DFT results

Within PBEsol on r²SCAN+rVV10 geometries, an orthorhombic (Pca2_1) Hf₀.₅Zr₀.₅O₂(001) ferroelectric capacitor with W(110) electrodes at zero bias (8 cation layers thick, ordered cation sublattice, bcc W matched to the film's in-plane cell, single-domain model with abrupt interfaces, polarization taken relative to cubic fluorite, Mo-substituted first electrode plane at the top interface, polarization pointing toward that interface) (remark: not checked against measurements) is found to have an out-of-plane electric field in the film (negative if it opposes the polarization) of 0.6 MV/cm.

Within r²SCAN+rVV10, a ferroelectric Pca2_1 ZrO₂(001) film sandwiched between Ti-terminated TiN(111) electrodes under short-circuit conditions (8 cation planes thick, rock-salt TiN strained to fit the film, abrupt single-domain model, polarization counted from cubic fluorite, with 1/2 O removed and 1/2 N added for each outermost cation at its top interface, polarized away from the top interface) (remark: not checked against measurements; a band edge is near the Fermi level in r2SCAN+rVV10, so carriers may spill into the film) is found to have an out-of-plane electric field in the film (negative if it opposes the polarization) of -4.1 MV/cm.

Within LDA on r²SCAN+rVV10 geometries, a polar o-phase (Pca21) Hf₀.₅Zr₀.₅O₂ (111) layer between two grounded Pt (111) contacts (6 cation planes thick, ordered alloy, fcc Pt strained to fit the film, abrupt single-domain model, polarization counted from cubic fluorite, with Nb in place of all the outermost cations and 1/2 O added for each outermost cation at its top interface, polarized toward the top interface) (remark: not checked against measurements; an electrode reconstructed; rough, as the potential in the film isn't linear; the film became distorted at an interface) is found to have an out-of-plane electric field in the film (negative if it opposes the polarization) of -3.2 MV/cm.

Within self-consistent HSE06 on r²SCAN+rVV10 geometries, the NiSi₂(001)/Pca2_1-ZrO₂(001)/NiSi₂(001) junction in short circuit with Si termination of both electrodes (film thickness 8 cation planes, fluorite-structured NiSi₂ strained in-plane to match the film, atomically sharp interfaces, single-domain state, P measured from cubic fluorite) (remark: not checked against measurements; the electrode is strained by up to 5.8%; an electrode reconstructed; a hybrid is unreliable in the metal) is found to have an out-of-plane electric field in the film (negative if it opposes the polarization) of -1.2 MV/cm.

a shorted capacitor of polar (Pca21) Hf0.5Zr0.5O2 (001) between N-ended MoN(0001) electrodes (8 cation planes thick, ordered alloy, NiAs-type MoN strained to fit the film, abrupt single-domain model, polarization counted from cubic fluorite) was studied in RPBE on r²SCAN+rVV10 geometries (remark: not checked against measurements; the electrode is strained by up to 8.1%; an electrode reconstructed), where its out-of-plane electric field in the film (negative if it opposes the polarization) equals 4.0 MV/cm.

Within RPBE on r²SCAN+rVV10 geometries, a polar o-phase (Pca21) Hf₀.₅Zr₀.₅O₂ (111) layer between two grounded Ir (111) contacts (6 cation planes thick, ordered alloy, fcc Ir strained to fit the film, abrupt single-domain model, polarization counted from cubic fluorite, with 1/2 N added for each outermost cation at its top interface, polarized toward the top interface) (remark: not checked against measurements) is found to have an out-of-plane electric field in the film (negative if it opposes the polarization) of 0.9 MV/cm.

a shorted capacitor of polar (Pca21) Hf0.5Zr0.5O2 (001) between Mo(110) electrodes (8 cation planes thick, ordered alloy, bcc Mo strained to fit the film, abrupt single-domain model, polarization counted from cubic fluorite, with 1/2 N added for each outermost cation at its top interface, polarized toward the top interface) was studied in LDA on r²SCAN+rVV10 geometries (remark: not checked against measurements), where its out-of-plane electric field in the film (negative if it opposes the polarization) equals 0.8 MV/cm.

an orthorhombic (Pca2_1) Hf₀.₅Zr₀.₅O₂(001) ferroelectric capacitor with Ta(110) electrodes at zero bias (8 cation layers, ordered cation arrangement, mismatch taken up by straining the bcc Ta, abrupt interfaces, no domain walls, P = 0 taken at cubic fluorite) was studied in RPBE on r²SCAN+rVV10 geometries (remark: not checked against measurements), where its out-of-plane electric field in the film (negative if it opposes the polarization) equals 3.2 MV/cm.

a shorted capacitor of wurtzite Al0.67Sc0.33N (0001) on Pt(111) and under Hf-ended HfN(111) (8 cation planes thick, ordered alloy with zigzag chains of the rarer cation, fcc Pt and rock-salt HfN strained to fit the film, abrupt single-domain model, polarized toward the top interface) was studied in RPBE on r²SCAN+rVV10 geometries (remark: not checked against measurements; a band edge may be pinned at the Fermi level), where its out-of-plane electric field in the film (negative if it opposes the polarization) equals -7.0 MV/cm.

Within TASK on r²SCAN+rVV10 geometries, a RuAl(110)/FE-Hf₀.₅Zr₀.₅O₂(001) (Pca2_1)/RuAl(110) junction at zero bias (short circuit) (film 8 cation planes thick, ordered alloy, RuAl (CsCl type) coherently strained to the film, abrupt single-domain model, polarization relative to cubic fluorite, top interface with 1/2 F added per outermost cation, polarized toward the top interface) (remark: not checked against measurements) is found to have an out-of-plane electric field in the film (negative if it opposes the polarization) of 2.9 MV/cm.

a short-circuited Pt(001)/BaTiO₃(001)/Pt(001) capacitor with a tetragonal P4mm film (TiO₂-terminated film, 17 cation planes, fcc Pt electrodes clamped to the film lattice, abrupt monodomain model, top interface with a full layer of Sn on the outermost cation sites, polarization pointing into the top interface) was studied in LDA on r²SCAN+rVV10 geometries (remark: not checked against measurements), where its out-of-plane electric field in the film (negative if it opposes the polarization) equals 2.9 MV/cm.

Within r²SCAN+rVV10, a polar o-phase (Pca21) HfO₂ (111) layer between two grounded Ag (111) contacts (film: 6 cation layers, single domain, electrodes: FCC Ag strained to film, interfaces: abrupt, polarization reference: cubic fluorite) (remark: not checked against measurements; the electrode is strained by up to 7.0%; an electrode reconstructed) is found to have an out-of-plane electric field in the film (negative if it opposes the polarization) of -4.0 MV/cm.

Within RPBE on r²SCAN+rVV10 geometries, a short-circuited asymmetric capacitor of tetragonal BaTiO₃ (001) (P4mm) on SrRuO₃(001) with SrO termination, topped by Au(001) (N = 17 cation planes, TiO₂ termination, cubic-perovskite SrRuO₃ and fcc Au strained into registry with the film, abrupt monodomain model, down-polarized) (remark: not checked against measurements; sensitive to the k-mesh; a band edge is near the Fermi level in r2SCAN+rVV10, so carriers may spill into the film) is found to have an out-of-plane electric field in the film (negative if it opposes the polarization) of -0.2 MV/cm.

a ferroelectric Pca2_1 Hf₀.₅Zr₀.₅O₂(001) film sandwiched between N-terminated TiN(111) electrodes under short-circuit conditions (monodomain ordered-alloy film 8 cation layers thick, rock-salt TiN strained into registry with it, atomically sharp interfaces, cubic fluorite taken as zero polarization, H added to the top interface at 1/2 per outermost cation, P_up state (toward the top electrode)) was studied in RPBE on r²SCAN+rVV10 geometries (remark: not checked against measurements; an electrode reconstructed), where its out-of-plane electric field in the film (negative if it opposes the polarization) equals 7.2 MV/cm.

a short-circuited capacitor of tetragonal P4mm PbZr₀.₅Ti₀.₅O₃(001) with VN(001) electrodes (17 cation planes thick, ending in (Zr,Ti)O2, ordered alloy, rock-salt VN strained to fit the film, abrupt single-domain model) was studied in r²SCAN+rVV10 (remark: not checked against measurements; sensitive to spin; carriers spilled into the film in r2SCAN+rVV10, so barriers and fields reflect a pinned band edge, not the interface), where its out-of-plane electric field in the film (negative if it opposes the polarization) equals -2.5 MV/cm.

Within PBEsol in Quantum ESPRESSO on r²SCAN+rVV10 geometries, an orthorhombic (Pca2_1) HfO₂(001) ferroelectric capacitor with Al(111) electrodes at zero bias (film: 8 cation layers, single domain, electrodes: FCC Al strained to film, interfaces: abrupt, polarization reference: cubic fluorite) (remark: not checked against measurements; the electrode is strained by up to 7.3%) is found to have an out-of-plane electric field in the film (negative if it opposes the polarization) of 1.0 MV/cm.

Within PBEsol on r²SCAN+rVV10 geometries, a shorted capacitor of tetragonal (P4mm) KNbO3 (001) between Ni-ended NiAl(001) electrodes (16 cation planes thick, ending in NbO2 below and KO above, CsCl-type NiAl strained to fit the film, abrupt single-domain model, polarized toward the top interface) (remark: not checked against measurements; sensitive to the k-mesh; carriers spilled into the film in r2SCAN+rVV10, so barriers and fields reflect a pinned band edge, not the interface) is found to have an out-of-plane electric field in the film (negative if it opposes the polarization) of -0.4 MV/cm.

a shorted capacitor of polar (Pca21) ZrO2 (001) between Mo(110) electrodes (8 cation planes thick, bcc Mo strained to fit the film, abrupt single-domain model, polarization counted from cubic fluorite, with 1 O removed for each outermost cation at its top interface, polarized toward the top interface) was studied in PBEsol on r²SCAN+rVV10 geometries (remark: not checked against measurements), where its out-of-plane electric field in the film (negative if it opposes the polarization) equals -4.2 MV/cm.

a short-circuited TiN(111)/Al₀.₆₇Sc₀.₃₃N(0001)/TiN(111) capacitor with a wurtzite film and Ti-terminated electrodes (8 cation planes thick, ordered alloy with zigzag chains of the rarer cation, rock-salt TiN strained to fit the film, abrupt single-domain model, with 1 N removed and 1 O added for each outermost cation at its top interface, polarized away from the top interface) was studied in RPBE on r²SCAN+rVV10 geometries (remark: not checked against measurements; the electrode is strained by up to 5.6%), where its out-of-plane electric field in the film (negative if it opposes the polarization) equals 3.7 MV/cm.

a shorted capacitor of polar (Pca21) Hf0.5Zr0.5O2 (001) on Ti-ended TiN(111) and under W(110) (8 cation planes thick, ordered alloy, rock-salt TiN and bcc W strained to fit the film, abrupt single-domain model, polarization counted from cubic fluorite, polarized toward the top interface) was studied in TASK on r²SCAN+rVV10 geometries (remark: not checked against measurements), where its out-of-plane electric field in the film (negative if it opposes the polarization) equals 6.2 MV/cm.

a shorted capacitor of wurtzite Al0.67Sc0.33N (0001) on Mo(110) and under Ru(0001) (8 cation planes thick, ordered alloy with zigzag chains of the rarer cation, bcc Mo and hcp Ru strained to fit the film, abrupt single-domain model, polarized toward the top interface) was studied in RPBE on r²SCAN+rVV10 geometries (remark: not checked against measurements), where its out-of-plane electric field in the film (negative if it opposes the polarization) equals 2.9 MV/cm.

Within self-consistent HSE06 on r²SCAN+rVV10 geometries, a (001) slab of ZrO₂ in the polar orthorhombic Pca2_1 phase between the LaO faces of shorted LaNiO₃(001) electrodes (film 8 cation planes thick, LaNiO₃ (cubic perovskite) strained to fit the film, abrupt monodomain interfaces, cubic-fluorite reference for polarization) (remark: not checked against measurements; the electrode is strained by up to 5.7%; an electrode reconstructed; a hybrid is unreliable in the metal) is found to have an out-of-plane electric field in the film (negative if it opposes the polarization) of -5.0 MV/cm.

a shorted capacitor of wurtzite Al0.67Sc0.33N (0001) between Mo(110) electrodes (8 cation planes thick, ordered alloy with zigzag chains of the rarer cation, bcc Mo strained to fit the film, single domain, with In in place of all the outermost cations at its top interface, polarized toward the top interface) was studied in LDA on r²SCAN+rVV10 geometries (remark: not checked against measurements; an interface reacted), where its out-of-plane electric field in the film (negative if it opposes the polarization) equals 1.1 MV/cm.

an orthorhombic (Pca2_1) HfO₂(001) ferroelectric capacitor with Pd(111) electrodes at zero bias (film: 8 cation layers, single domain, electrodes: FCC Pd strained to film, interfaces: abrupt, polarization reference: cubic fluorite) was studied in TASK on r²SCAN+rVV10 geometries (remark: not checked against measurements; the electrode is strained by up to 5.3%; an electrode reconstructed), where its out-of-plane electric field in the film (negative if it opposes the polarization) equals 4.5 MV/cm.

a shorted capacitor of tetragonal (P4mm) PbTiO3 (001) between RuO2-ended SrRuO3(001) electrodes (17 cation planes thick, ending in PbO, cubic perovskite SrRuO3 strained to fit the film, abrupt single-domain model, with La in place of all the outermost cations at its top interface, polarized away from the top interface, reached by spontaneous reversal from the opposite polarity) was studied in r²SCAN+rVV10 (remark: not checked against measurements; sensitive to spin; carriers spilled into the film in r2SCAN+rVV10, so barriers and fields reflect a pinned band edge, not the interface), where its out-of-plane electric field in the film (negative if it opposes the polarization) equals -2.6 MV/cm.

a polar o-phase (Pca21) Hf₀.₅Zr₀.₅O₂ (111) layer between two grounded Rh (111) contacts (10 cation layers, ordered cation arrangement, fcc rhodium pseudomorphic to the film, single ferroelectric domain, abrupt junctions, P relative to centrosymmetric cubic fluorite) was studied in RPBE on r²SCAN+rVV10 geometries (remark: not checked against measurements), where its out-of-plane electric field in the film (negative if it opposes the polarization) equals 0.3 MV/cm.